With r2SCAN+D3(BJ), we obtain for zinc-blende beryllium sulfide (F-43m) (+1% biaxial strain parallel to (111)) a calculated smallest direct gap of 6.101 eV.